* the reaction Ru(C6H6)(chd)* → Ru(cyclo[CH2CHCHCHCHCH])(C6H6)* + H* on Ru(0001), chd: 1,3-cyclohexadiene: RPBE//rev-vdW-DF2 (remark: the reactant is unbound in this method, so this means little) activation energy from the adsorbed reactant 0.96 eV
* dissociation of adsorbed SiF into adsorbed F and Si on Mo(111): rev-vdW-DF2 (remark: this method missed its lab check) activation energy from the adsorbed reactant 0.12 eV
* the reaction CH3CH* → CH2CH* + H* on Al-terminated θ-CuAl2(001): rev-vdW-DF2 (remark: this method missed its lab check) activation energy from the adsorbed reactant 1.40 eV
* SiF3I* → SiF2I* + F* on the Si/Ti-terminated C54-TiSi2(131) surface (lattice parameters a < b < c): RPBE//rev-vdW-DF2 (remark: DFT didn't follow the whole path) activation energy from the adsorbed reactant 0.44 eV, transition-state energy relative to the gas-phase reactant 0.42 eV
* the reaction CCN* → CN* + C* on Si-terminated CoSi2(111): optB88-vdW//rev-vdW-DF2 (remark: the same calculation in rev-vdW-DF2 missed its lab check) activation energy from the adsorbed reactant 1.30 eV
* the reaction CH2C* → CHC* + H* on Rh(211): optB88-vdW//rev-vdW-DF2 (remark: the same calculation in rev-vdW-DF2 missed its lab check) activation energy from the adsorbed reactant 0.33 eV
* CH2CC* → CH2* + C2* on hex. MoSi2(10-11) (Si-term.): rev-vdW-DF2 (remark: this method missed its lab check; the surface itself rearranges; the barrier may be too low, as DFT didn't follow the whole path) activation energy from the adsorbed reactant 0.96 eV
* reaction Ir(EtCp)(chd)* → Ir(chd)* + (EtCp)* on Ir(111) precovered with 1.2 (EtCp) per nm², 1.61 nm² cell, chd: 1,3-cyclohexadiene: rev-vdW-DF2 (remark: this method missed its lab check on clean surfaces' barriers; DFT didn't follow the whole path; the saddle is mainly another motion than the bond's breaking) activation energy from the adsorbed reactant 0.70 eV